DFT results

formula, symmetry, method, volume [Å³/atom]
AlRhPdZn, F-43m, r2SCAN+rVV10, 13
AlIn3P3As, No. 8, HISS, 24